[RPBE] adsorbed Sb monomer on the clean (001) surface of beta-Mo2N (remark: not checked against measurements): atomic adsorption energy with respect to the isolated atom (negative means binding) = -3.822 eV
[DFT (r2SCAN)] 4H-SiC, Ti(Si)–S(C), charge-state-specific ground-state geometry (remark: not checked against measurements): relaxation volume in charge state +2 with the Fermi level at the valence band maximum = 13.7 Å^3, relaxation volume ΔV_rel of the +2 charge state, Fermi energy at the conduction band edge = 14.4 Å^3, linear strain dependence of the formation energy under in-plane biaxial tension on (001), defect charge +2, Fermi level pinned at the valence band edge = -564 meV/%, rate of change of formation energy with axial tensile strain, stress applied along [100] only, charge +2, electron chemical potential at the valence band maximum = -226 meV/%